DFT results

Crystal	Case	Functional	Remark	Initial-state Zr 3d binding-energy shift caused by the defect (one atom 2.8 Å from the defect's centre) [eV]	Initial-state Si 2p binding-energy shift caused by the defect (one atom 2.8 Å from the defect's centre) [eV]	Initial-state O 1s binding-energy shift caused by the defect (one atom 2.9 Å from the defect's centre) [eV]	Initial-state O 1s binding-energy shift caused by the defect (one atom 3.0 Å from the defect's centre) [eV]	Initial-state O 1s binding-energy shift caused by the defect (one atom 3.1 Å from the defect's centre) [eV]	Initial-state O 1s binding-energy shift caused by the defect (one atom 3.2 Å from the defect's centre) [eV]
(001) silicon with Hf0.5Zr0.5O2 over an interlayer of SiO2	interstitial H (charge +1; 1.0 Å into the amorphous Hf0.5Zr0.5O2 from the SiO2/Hf0.5Zr0.5O2 interface nearest the channel's lower face; nearest its centre are H at 0.0 Å, O at 1.0 Å and Si at 2.2 Å) in a stack	PBEsol on HSE06 geometries	atoms' shifts narrowly missed their lab check; one small model of the interface	0.44	0.31	0.16	0.26	0.39	0.16